Computed values

| Formula | Symmetry | Case | Method | Remark | Result |
|---|---|---|---|---|---|
| NaF5 | I4_1/amd | P = 20 GPa | GGA-PBEsol | - | median energy of the optical transitions 1.292 eV |
| ordered Mg0.75Zn0.25O | Cmmm | same cell size and shape as Mg3MnO4 | HSE | - | bulk modulus 150 GPa |
| Au4Ge | P4/nbm | - | r²SCAN | - | lattice constant c 5.960 Å; density 15.31 g/cm³; mean distance to the nearest neighbour 2.670 Å |
| Ti3Co5 | P4/mmm | - | r²SCAN | doubtful: two programs disagree under PBEsol | net magnetic moment 0.7 μB per atom |
| Cr2AlN | P6_3/mmc | - | PBEsol+DMFT | - | largest lasting moment of a d shell in the paramagnet 1.804 μB; largest instantaneous moment of a d shell 2.608 μB |
| Cd2Zr3O8 | C2/m | +1.5% biaxial strain parallel to (010), zero out-of-plane strain | HSE | - | calculated smallest direct gap 4.758 eV; energy relative to the unstrained cell 4.879 meV/atom; mean in-plane stress, positive in tension 3.900 GPa |
| HfMoS2Te2 | P-6m2 | - | HSE | doubtful: it includes the strain energy of another functional's geometry | formation energy -0.9 eV per atom |
| LaZrN2 | R-3m | under biaxial strain of +0.75% in the (0001) plane | r²SCAN | - | lattice constant a 3.413 Å; lattice constant c 17.56 Å; density 7.263 g/cm³; mean distance to the nearest neighbour 2.386 Å; shortest distance from La to its first shell of neighbours 2.615 Å; longest distance from La to its first shell of neighbours 2.615 Å |
| Al4ZrGeSe10 | Amm2 | - | SevenNet-0 (machine-learned potential) | - | volume 25 Å³ per atom |
| Ba2Lu2S5 | Ima2 | - | GGA-PBEsol | - | volume 28 Å³ per atom |
| BeHgZn2Se4 | R3m | +1% axial strain in the [0001] direction | r²SCAN | - | mean transverse strain -0.288 % |
| indium monobismuthide (InBi) | P4/nmm | under biaxial strain of +1.6% in the (110) plane | r²SCAN | - | strain normal to the (110) plane -1.358 % |
| Pb3V2O7 | I4/mmm | - | GGA-PBEsol | - | density of states within about 0.4 eV of the Fermi level 0.344 states/eV per atom; spin polarisation near the Fermi level 5.14 %; largest spin moment on one atom 0.125 μB |
| LaPdAs | P-6m2 | - | PET-MAD-S 1.6 (machine-learned potential) | - | volume 22 Å³ per atom |
| InGa4AlAs6 | Pmm2 | - | GGA-PBEsol | - | volume 24 Å³ per atom |
| Li2TlAsS4 | I-42m | under biaxial strain of +1.5% in the (100) plane | HSE | - | onset of strong absorption (10 per μm) 3.725 eV; reflectance at 589 nm 16.90 %; refractive index at 589 nm 2.396; extinction coefficient at 589 nm 0.000; refractive index at 193 nm 2.293; extinction coefficient at 193 nm 1.237 |